First-principles data

With r²SCAN, we obtain for a Va_Mg⁰ center (next to 2 Au, 5 La, 4 Mg and 1 Pd) in Mg4La2PdAu in Amm2 (32-atom supercell) a mean outward shift of the defect site's first shell of neighbours of -0.006 Å and a largest shift of a host atom of 0.117 Å. With SevenNet-l3i5 (machine-learned potential), we obtain for a Rh_Ir center (next to 1 Au and 6 La) in La6Ir2CoAu in R3 (sublattice concentration 1/6) a substitution energy of 0.1 eV.